At the mBJ level, LaO14Ta2Y5 [C2/m] shows a direction-averaged hole mass m_h (harmonic mean) of 2.250 m_0. At the PW91 level, Ca4O5Zn [R-3m] shows a direction-averaged hole mass m_h (harmonic mean) of 0.959 m_0. At the WC level, HfZr2GeO8 [Cm] (remark: doubtful) shows a direction-averaged hole mass m_h (harmonic mean) of 8.117 m_0. According to PBE, Mg3O5Zn2 [R-3m] has a direction-averaged hole mass m_h (harmonic mean) of 1.191 m_0. According to LDA, alpha-lead difluoride (remark: doubtful) has a direction-averaged hole mass m_h (harmonic mean) of 1.850 m_0. At the rev-vdW-DF2 level, B5N6Sc [P-62m] (remark: doubtful) shows a direction-averaged hole mass m_h (harmonic mean) of 2.412 m_0. At the r2SCAN level, Nb2O10PTa [Pm] (remark: doubtful) shows a direction-averaged hole mass m_h (harmonic mean) of 6.897 m_0. According to r2SCAN+SOC, CdZnS2 [P3m1] (at 6 GPa) has a direction-averaged hole mass m_h (harmonic mean) of 0.587 m_0.